Calculated properties

At the the study of adsorption in HSE06+D4 (starting from r2SCAN's structures) level, the (121) perovskite YVO3 surface (space group Pnma) shows an adsorption energy of CO by HSE06+D4 of -0.81 eV, an adsorption energy of H2O by HSE06+D4 of -1.27 eV and an adsorption energy of CO less that of H2O by HSE06+D4 of 0.45 eV. According to the study of adsorption in HSE06+D4 (starting from r2SCAN's structures), the (110) surface of Na2NiP2 (space group Cmcm) has an adsorption energy of CO by HSE06+D4 of -0.28 eV. At the the study of adsorption in HSE06+D4 (starting from r2SCAN's structures) level, the (110) RbGaTe2 surface (space group I4/mcm) shows an adsorption energy of CO by HSE06+D4 of -0.31 eV. At the the study of adsorption in HSE06+D4 (starting from r2SCAN's structures) level, the (001) WMo surface (space group Cmmm) (remark: on one of two sides that nearly tie) shows an adsorption energy of CO by HSE06+D4 of -2.38 eV.